Relaxed structures from a DFT study of an ordered monolayer of the thiol C6HF5S (R-SH → RS* + ½ H2, R = pentafluorophenyl) on bare W(110)

They can include metastable forms, forms that only their symmetry keeps from distorting, and reference structures, such as a clean host or a free molecule. Many lattices were held, and may come from another functional. Learned potentials proposed many of the starting structures, and made any amorphous part.

A slab (12 C, 10 F, 2 S and 28 W atoms), relaxed in rev-vdW-DF2 with the first 14 atoms held:
52
Lattice="-9.1259 2.5812 0 -0.9126 -5.1624 0 0 0 30" pbc="T T F"
W -2.738 -3.872 1
W -9.126 -1.291 1
W -6.388 -1.291 1
W -3.65 -1.291 1
W -0.913 -1.291 1
W -7.301 1.291 1
W -4.563 1.291 1
W -7.301 -2.581 3.235
W -4.563 -2.581 3.235
W -1.825 -2.581 3.235
W -8.213 0 3.235
W -5.476 0 3.235
W -2.738 0 3.235
W 0 0 3.235
W -5.472 -3.859 5.489
W -2.744 -3.888 5.482
W -9.113 -1.28 5.468
W -6.384 -1.288 5.491
W -3.65 -1.291 5.505
W -0.917 -1.293 5.485
W -7.311 1.286 5.474
W -10.006 -2.56 7.68
W -7.328 -2.602 7.696
W -4.532 -2.602 7.708
W -1.829 -2.583 7.683
W -8.214 -0.004 7.656
W -5.478 0.001 7.694
W -2.772 0.038 7.711
S -1.271 -0.981 9.446
S -6.01 -1.624 9.48
C -5.791 -1.947 11.247
C -0.997 -0.889 11.228
F -9.071 -0.454 11.191
F -6.593 1.545 11.276
F -2.83 -3.851 11.383
F -4.11 -0.27 11.374
C -6.588 -2.866 11.933
C -0.361 -1.944 11.885
C -4.875 -1.204 11.991
C -1.342 0.238 11.976
C -6.463 -3.045 13.308
C -1.104 0.292 13.346
C -9.239 0.675 13.253
C -4.732 -1.372 13.363
F -8.645 -0.372 13.866
C -5.53 -2.302 14.029
C -0.49 -0.783 13.99
F -6.329 1.221 13.954
F -2.4 -3.788 14.061
F -3.846 -0.627 14.061
F -0.265 -0.737 15.311
F -5.409 -2.472 15.353

A slab (12 C, 10 F, 2 S and 28 W atoms), relaxed in rev-vdW-DF2 with the first 14 atoms held:
52
Lattice="-9.1259 2.5812 0 -0.9126 -5.1624 0 0 0 30" pbc="T T F"
W -2.738 -3.872 1
W -9.126 -1.291 1
W -6.388 -1.291 1
W -3.65 -1.291 1
W -0.913 -1.291 1
W -7.301 1.291 1
W -4.563 1.291 1
W -7.301 -2.581 3.235
W -4.563 -2.581 3.235
W -1.825 -2.581 3.235
W -8.213 0 3.235
W -5.476 0 3.235
W -2.738 0 3.235
W 0 0 3.235
W -5.472 -3.858 5.488
W -2.744 -3.888 5.482
W -9.113 -1.28 5.469
W -6.384 -1.288 5.491
W -3.65 -1.291 5.505
W -0.917 -1.293 5.485
W -7.311 1.286 5.473
W -10.007 -2.56 7.681
W -7.328 -2.602 7.695
W -4.532 -2.602 7.709
W -1.828 -2.583 7.684
W -8.213 -0.004 7.657
W -5.478 0.001 7.694
W -2.772 0.037 7.711
S -1.274 -0.981 9.447
S -6.012 -1.621 9.479
C -5.812 -1.938 11.249
C -1.011 -0.902 11.231
F -9.085 -0.467 11.188
F -6.616 1.556 11.265
F -2.844 -3.865 11.394
F -4.131 -0.262 11.389
C -6.618 -2.853 11.929
C -0.381 -1.962 11.886
C -4.905 -1.191 12.001
C -1.362 0.219 11.985
C -6.51 -3.027 13.306
C -9.275 0.645 13.256
C -4.78 -1.352 13.376
C -1.141 0.262 13.358
F -8.682 -0.404 13.867
F -6.384 1.241 13.946
C -5.586 -2.28 14.036
C -0.535 -0.82 13.999
F -2.442 -3.824 14.078
F -3.905 -0.602 14.081
F -0.323 -0.785 15.323
F -5.48 -2.445 15.362

A slab (12 C, 10 F, 2 S and 28 W atoms), relaxed in rev-vdW-DF2 with the first 14 atoms held:
52
Lattice="4.563 10.3248 0 -3.6504 2.5812 0 0 0 30" pbc="T T F"
W -1.825 1.291 1
W -2.738 3.872 1
W 0 3.872 1
W -0.913 6.453 1
W 1.825 6.453 1
W 0.913 9.034 1
W 3.65 9.034 1
W 0 0 3.235
W -0.913 2.581 3.235
W -1.825 5.162 3.235
W 0.913 5.162 3.235
W 0 7.744 3.235
W 2.738 7.744 3.235
W 1.825 10.325 3.235
W 3.651 9.035 5.423
W -1.826 1.291 5.507
W -2.739 3.878 5.492
W -0.015 3.862 5.482
W 1.827 6.447 5.493
W -0.897 6.464 5.482
W 0.914 9.034 5.508
W 1.825 10.325 7.645
W -1.797 5.16 7.667
W 0.882 5.162 7.666
W 2.753 7.783 7.666
W 0.899 12.866 7.668
W -0.909 2.575 7.756
W -0.005 7.75 7.761
S 0.57 1.47 9.467
S 2.156 6.29 9.465
C 0.309 1.468 11.269
F -0.052 3.825 11.31
C 2.427 6.352 11.263
F 2.07 8.719 11.279
F -0.844 6.582 11.386
F 1.562 12.007 11.367
C 2.311 7.564 11.948
C 0.091 2.65 11.975
C -3.228 2.861 11.996
C -0.993 7.778 12.01
C 2.407 7.625 13.335
C -0.003 2.661 13.362
C -3.316 2.852 13.386
C -0.893 7.818 13.397
F -0.222 3.818 14.027
F 2.247 8.801 13.98
C 0.12 1.466 14.073
C 2.633 6.457 14.064
F -0.665 6.689 14.103
F 1.401 12.023 14.072
F 0.035 1.47 15.412
F 2.724 6.505 15.401

A slab (12 C, 10 F, 2 S and 32 W atoms), relaxed in rev-vdW-DF2 with the first 16 atoms held:
56
Lattice="-7.3007 5.1624 0 -3.6504 -5.1624 0 0 0 30" pbc="T T F"
W -2.738 -3.872 1
W -6.388 -1.291 1
W -3.65 -1.291 1
W -0.913 -1.291 1
W -7.301 1.291 1
W -4.563 1.291 1
W -1.825 1.291 1
W -5.476 3.872 1
W -4.563 -2.581 3.235
W -1.825 -2.581 3.235
W -8.213 0 3.235
W -5.476 0 3.235
W -2.738 0 3.235
W 0 0 3.235
W -6.388 2.581 3.235
W -3.65 2.581 3.235
W -2.738 -3.872 5.501
W -6.388 -1.291 5.501
W -3.647 -1.292 5.487
W -0.913 -1.289 5.504
W -7.313 1.299 5.465
W -4.565 1.291 5.504
W -1.837 1.298 5.465
W -5.473 3.869 5.487
W -3.674 -5.143 7.632
W -5.502 0.015 7.632
W -4.593 -2.58 7.7
W -8.226 0.027 7.7
W -2.756 0.015 7.709
W -3.61 2.548 7.701
W -9.083 2.556 7.701
W -6.41 2.594 7.709
S -8.663 -1.61 9.506
S -3.202 -1.619 9.508
F -10.232 0.799 10.948
F -6.001 -0.959 10.967
C -2.521 -2.013 11.147
C -4.436 3.044 11.15
F -2.112 0.311 11.508
F -6.499 1.893 11.494
C -2.484 -3.306 11.672
C -6.855 -1.732 11.684
C -5.275 2.261 11.947
C -2.062 -0.969 11.953
C -9.277 1.601 12.942
C -6.455 -2.139 12.952
C -1.564 -1.2 13.231
C -4.899 1.853 13.222
F -5.24 -1.79 13.43
F -9.208 0.335 13.408
C -3.654 2.233 13.727
C -8.819 2.659 13.729
F -1.139 -0.17 13.993
F -5.735 1.106 13.974
F -3.277 1.839 14.955
F -8.335 2.425 14.96

A slab (12 C, 10 F, 2 S and 32 W atoms), relaxed in rev-vdW-DF2 with the first 16 atoms held:
56
Lattice="1.8252 10.3248 0 -5.4756 0 0 0 0 30" pbc="T T F"
W -4.563 1.291 1
W -1.825 1.291 1
W -2.738 3.872 1
W 0 3.872 1
W -3.65 6.453 1
W -0.913 6.453 1
W -1.825 9.034 1
W 0.913 9.034 1
W -2.738 0 3.235
W 0 0 3.235
W -3.65 2.581 3.235
W -0.913 2.581 3.235
W -1.825 5.162 3.235
W 0.913 5.162 3.235
W -2.738 7.744 3.235
W 0 7.744 3.235
W -4.578 1.299 5.453
W -1.828 1.293 5.495
W -2.732 3.87 5.489
W 0.003 3.867 5.499
W -3.652 6.454 5.501
W -0.927 6.459 5.469
W -1.825 9.028 5.499
W 0.914 9.03 5.484
W -2.759 0.013 7.629
W 0.887 5.186 7.635
W -0.005 0.018 7.683
W -0.858 2.547 7.715
W -3.662 2.593 7.694
W -1.831 5.183 7.705
W -2.708 7.721 7.705
W -0.026 7.75 7.709
S -2.271 3.462 9.505
S 1.34 8.767 9.51
F -0.092 1.648 10.874
F -1.56 9.821 10.89
C -3.346 8.228 11.063
C -2.12 2.878 11.221
F 0.352 6.679 11.415
C -2.204 8.843 11.58
C -1.117 2.023 11.679
F -4.144 4.034 11.705
C -3.975 7.257 11.847
C -3.139 3.222 12.113
C -1.687 8.478 12.818
C -1.135 1.513 12.974
C -3.481 6.891 13.095
F -0.562 9.064 13.29
F -0.16 0.672 13.388
C -3.171 2.732 13.415
C -2.323 7.499 13.579
C -2.163 1.867 13.846
F -4.125 5.978 13.851
F -4.172 3.065 14.254
F -1.829 7.152 14.78
F -2.189 1.375 15.094

A slab (12 C, 10 F, 2 S and 32 W atoms), relaxed in rev-vdW-DF2 with the first 16 atoms held:
56
Lattice="1.8252 10.3248 0 -5.4756 0 0 0 0 30" pbc="T T F"
W -4.563 1.291 1
W -1.825 1.291 1
W -2.738 3.872 1
W 0 3.872 1
W -3.65 6.453 1
W -0.913 6.453 1
W -1.825 9.034 1
W 0.913 9.034 1
W -2.738 0 3.235
W 0 0 3.235
W -3.65 2.581 3.235
W -0.913 2.581 3.235
W -1.825 5.162 3.235
W 0.913 5.162 3.235
W -2.738 7.744 3.235
W 0 7.744 3.235
W -4.573 1.302 5.457
W -1.823 1.291 5.495
W -2.734 3.87 5.487
W 0.001 3.87 5.499
W -3.65 6.455 5.499
W -0.927 6.462 5.459
W -1.825 9.031 5.498
W 0.915 9.031 5.483
W -2.767 0.016 7.629
W 0.883 5.181 7.633
W -0.007 0.018 7.685
W -3.666 2.586 7.694
W -0.866 2.551 7.715
W -1.834 5.176 7.707
W -2.704 7.712 7.713
W -0.028 7.746 7.701
S -2.249 3.539 9.496
S 1.344 8.742 9.482
F 0.075 1.886 10.863
F -1.69 9.781 11.059
C -1.773 3.363 11.248
C -3.648 8.41 11.2
F -0.103 7.031 11.491
C -0.687 2.619 11.711
F -3.606 4.786 11.79
C -2.545 9.028 11.796
C 0.989 7.644 12.014
C -2.517 4.078 12.189
C -0.34 2.607 13.059
C -2.285 8.886 13.155
C 1.229 7.495 13.375
F -4.747 1.891 13.482
C -2.187 4.082 13.539
F -1.207 9.483 13.71
C -1.085 3.347 13.978
C -3.138 8.118 13.951
F 0.388 6.767 14.138
F -2.926 4.779 14.427
F -0.751 3.342 15.277
F -2.893 7.985 15.264

A slab (12 C, 10 F, 2 S and 32 W atoms), relaxed in rev-vdW-DF2 with the first 16 atoms held:
56
Lattice="-10.9511 0 0 -0.9126 -5.1624 0 0 0 30" pbc="T T F"
W -10.951 -3.872 1
W -8.213 -3.872 1
W -5.476 -3.872 1
W -2.738 -3.872 1
W -9.126 -1.291 1
W -6.388 -1.291 1
W -3.65 -1.291 1
W -0.913 -1.291 1
W -10.039 -2.581 3.235
W -7.301 -2.581 3.235
W -4.563 -2.581 3.235
W -1.825 -2.581 3.235
W -8.213 0 3.235
W -5.476 0 3.235
W -2.738 0 3.235
W 0 0 3.235
W -10.965 -3.867 5.475
W -8.212 -3.858 5.481
W -5.471 -3.885 5.484
W -2.727 -3.897 5.491
W -9.135 -1.275 5.497
W -6.401 -1.297 5.455
W -3.637 -1.303 5.485
W -0.911 -1.288 5.494
W -4.574 -2.531 7.642
W -9.129 -5.145 7.666
W -6.369 -5.144 7.663
W -10.019 -2.583 7.67
W -7.26 -2.547 7.726
W -1.803 -2.615 7.77
W -2.728 -0.076 7.779
W -10.943 -0.015 7.836
C -3.333 -3.029 9.366
S -8.714 -1.626 9.489
S -6.13 -3.691 9.643
F -2.855 -0.31 9.709
F -0.133 -0.063 9.748
C -2.052 -2.69 9.834
C -4.479 -3.107 10.188
F -9.986 -3.856 11.114
C -1.913 -2.42 11.184
C -8.435 -2.049 11.22
F -6.746 -0.385 11.444
C -4.28 -2.87 11.544
F -0.759 -1.989 11.738
C -9.211 -3.028 11.845
C -3.01 -2.538 12.04
C -7.585 -1.285 12.017
F -5.283 -3.015 12.439
C -9.202 -3.178 13.227
F -2.868 -2.327 13.361
C -7.536 -1.441 13.396
F -10 -4.092 13.818
C -8.362 -2.383 14.008
F -6.685 -0.704 14.136
F -8.334 -2.54 15.34

A slab (6 C, 5 F, 1 S and 20 W atoms), relaxed in rev-vdW-DF2 with the first 10 atoms held:
32
Lattice="2.7378 7.7436 0 -3.6504 2.5812 0 0 0 30" pbc="T T F"
W -1.825 1.291 1
W -2.738 3.872 1
W 0 3.872 1
W -0.913 6.453 1
W 1.825 6.453 1
W 0 0 3.235
W -0.913 2.581 3.235
W -1.825 5.162 3.235
W 0.913 5.162 3.235
W 0 7.744 3.235
W -1.826 1.292 5.504
W -2.73 3.877 5.48
W -0.001 3.862 5.48
W -0.915 6.45 5.504
W 1.826 6.452 5.499
W -3.616 2.578 7.697
W -0.919 2.595 7.658
W 0.925 5.125 7.698
W -1.844 5.161 7.657
W -0.002 7.746 7.685
S 1.429 6.723 9.521
C 0.294 7.518 10.724
F -1.086 1.744 10.809
F -1.096 5.572 10.819
C -0.781 6.81 11.277
C 0.599 8.77 11.275
C -1.56 7.345 12.299
C -0.165 9.322 12.298
F -2.614 2.798 12.79
F 1.037 4.082 12.791
C -1.249 8.605 12.812
F 1.652 6.554 13.798

A slab (6 C, 5 F, 1 S and 20 W atoms), relaxed in rev-vdW-DF2 with the first 10 atoms held:
32
Lattice="-6.3882 2.5812 0 -0.9126 -5.1624 0 0 0 30" pbc="T T F"
W -2.738 -3.872 1
W -6.388 -1.291 1
W -3.65 -1.291 1
W -0.913 -1.291 1
W -4.563 1.291 1
W -4.563 -2.581 3.235
W -1.825 -2.581 3.235
W -5.476 0 3.235
W -2.738 0 3.235
W 0 0 3.235
W -2.738 -3.855 5.464
W -6.38 -1.304 5.499
W -3.663 -1.277 5.508
W -0.901 -1.297 5.501
W -4.568 1.284 5.467
W -1.817 -2.602 7.649
W -7.285 -2.566 7.662
W -4.61 -2.628 7.696
W -2.765 0.031 7.651
W -5.559 0.002 7.854
S -3.207 -1.573 9.397
F -1.174 -4.583 9.975
C -6.006 -0.104 10.043
F -4.387 1.614 10.557
C -6.888 -0.98 10.679
C -5.343 0.723 10.968
C -0.799 -3.593 12.035
C -5.561 0.718 12.342
F -1.714 -4.454 12.531
C -6.513 -0.141 12.888
F -4.873 1.548 13.154
F -6.762 -0.143 14.205

A slab (6 C, 5 F, 1 S and 20 W atoms), relaxed in rev-vdW-DF2 with the first 10 atoms held:
32
Lattice="2.7378 7.7436 0 -3.6504 2.5812 0 0 0 30" pbc="T T F"
W -1.825 1.291 1
W -2.738 3.872 1
W 0 3.872 1
W -0.913 6.453 1
W 1.825 6.453 1
W 0 0 3.235
W -0.913 2.581 3.235
W -1.825 5.162 3.235
W 0.913 5.162 3.235
W 0 7.744 3.235
W -1.817 1.296 5.479
W -2.738 3.863 5.48
W -0.002 3.871 5.504
W -0.911 6.454 5.499
W 1.825 6.455 5.504
W -0.005 0.017 7.658
W -0.929 2.581 7.657
W -1.812 5.127 7.699
W 0.91 5.167 7.685
W 0.037 7.745 7.697
S -1.305 6.732 9.521
C 1.22 4.954 10.727
F -0.171 3.011 10.834
F -1.075 9.508 10.797
C 0.148 4.249 11.288
C 1.523 6.211 11.267
C -0.626 4.788 12.312
C 0.76 6.771 12.288
F -1.674 4.106 12.814
C -0.317 6.054 12.814
F 1.043 7.999 12.763
F -1.064 6.587 13.8

A slab (6 C, 5 F, 1 S and 20 W atoms), relaxed in rev-vdW-DF2 with the first 10 atoms held:
32
Lattice="-6.3882 2.5812 0 -0.9126 -5.1624 0 0 0 30" pbc="T T F"
W -2.738 -3.872 1
W -6.388 -1.291 1
W -3.65 -1.291 1
W -0.913 -1.291 1
W -4.563 1.291 1
W -4.563 -2.581 3.235
W -1.825 -2.581 3.235
W -5.476 0 3.235
W -2.738 0 3.235
W 0 0 3.235
W -2.74 -3.855 5.501
W -6.374 -1.303 5.493
W -3.646 -1.3 5.496
W -0.937 -1.302 5.458
W -4.553 1.287 5.482
W -6.353 2.546 7.634
W -2.732 -0.034 7.705
W -5.5 0.056 7.658
W -1.789 -2.611 7.762
W -4.527 -2.649 7.873
C -4.198 -0.829 9.195
S -7.013 -1.314 9.606
F -4.708 -3.157 9.767
C -2.894 -0.612 9.811
F -2.184 -1.953 9.981
C -5.404 -0.535 9.955
C -2.858 -0.026 11.119
C -5.272 0.041 11.215
F -1.674 0.143 11.735
C -4.008 0.304 11.79
F -6.351 0.288 11.976
F -3.96 0.895 12.998
